cubic Laves phase ScAl2 by DFT-r2SCAN => N(E) within ~0.2 eV of EF 0.553 states/eV per atom
cubic BaTiO3 (space group Pm-3m), started as Pm-3m by SevenNet-0 (machine-learned potential) => energy relative to the P4mm phase 12.15 meV/atom
PtCoOSe (space group R3m) by DFT-PBEsol => lattice parameter a 3.080 Å, cell parameter along the c axis 19.85 Å, ρ_calc 10.66 g/cm³, ⟨dNN⟩ 2.049 Å
Zr3S2Se4, two-dimensional (2D) nanosheet, on the lattice of Sn3S2Se4 by DFT (LDA) => ionization potential 5.95 eV
RuTaO4 (space group Cmmm) by DFT (LDA) => N(E) within ~0.2 eV of EF 0.630 states/eV per atom, largest atomic spin magnetic moment 0.000 μ_B
HfZrSe2Te2, sheet, +3.6% biaxial strain in its plane by DFT (LDA) => calculated bandgap energy 0.00 eV
MnCl2 (space group P-3m1) by DFT (LDA) (remark: not the ground state) => E_form -1.17 eV per atom; vs expt.: MnCl2 (R-3m): formation enthalpy = -482.4 kJ/mol (298 K)
SnSi4Ge5 (space group I-4m2), -3.6% biaxial strain in the (001) plane by PET-OMat-S (machine-learned potential) (remark: without LO-TO splitting) => highest optical phonon frequency at Γ 408 cm⁻¹
GeZn5O6 (space group P3m1) by SevenNet-0 (machine-learned potential) (remark: without LO-TO splitting) => highest optical phonon frequency at Γ 520 cm⁻¹
Ba2ZrTiO6 (space group P4/mmm), +1% biaxial strain in the (100) plane by PET-MAD-S 1.6 (machine-learned potential) => lowest ω_opt(Γ) (< 0 if imaginary) -308.8 cm⁻¹
MoS2, two-dimensional (2D) nanosheet, +2% biaxial strain in its plane by DFT-PBE (remark: without LO-TO splitting) => highest optical phonon frequency at Γ 448 cm⁻¹
TiSnS3Se (space group P3m1), +0.8% biaxial strain in the (0001) plane by DFT (LDA) => V/N 20.5 Å3/atom